Compound; Symmetry; Case; Method; Remark; Formation energy [eV/atom]
Ge2SSe; P21/m; sheet, 1 layer; DFT-LDA; doubtful: it includes the strain energy of another functional's geometry; -0.18
BiSbSeTe₂; C2/m, #12; freestanding sheet, 1L; MACE-MPA-0+D3(BJ) (machine-learned potential); -; -0.19
HgCaAs; P6̄2m, #189; -; PET-MAD-S 1.6 (machine-learned potential); -; -0.70
HfIn₅ScMgO₁₂; C2, #5; -; DFT (PBE); -; -2.06